DFT results

compound, space group, system, method, avg. NN distance rNN [Å], distance between the top and bottom atomic planes of the slab [Å], shortest interatomic distance d_min [Å]
(11-20) BaCaAg2Zn2 surface, "P-3m1, No. 164", t_film = 7.0 Å, r²SCAN, 2.859, 4.674, 2.648